Computed values

Formula & Space group & System & Theory & Remark & Transition level above valence band (+1/0) [eV] & Transition level below conduction band (+1/0) [eV] \\
\hline
monoclinic hafnia & P2$_1$/c, monoclinic & complex of a Si atom occupying a Hf lattice site and a W atom occupying a Hf lattice site (Si$_\text{Hf}$–W$_\text{Hf}$), net magnetization 1 μB (q = +1), 2 μB (q = 0), metastable geometry for q = 0 & HISS & this method missed its lab check & 4.44 & 2.14 \\